First-principles data

With HSE06, we obtain for the (001) facet of Hf2Sb (hafnium antimonide) (No. 139) (18.9 Å thick layer) a work function Φ of 4.20 eV. With HSEsol, we obtain for the (100) facet of Sr-Pd-Au-Sn compound SrPdAuSn2 (No. 129) (9.3 Å thick layer) a work function Φ of 4.08 eV.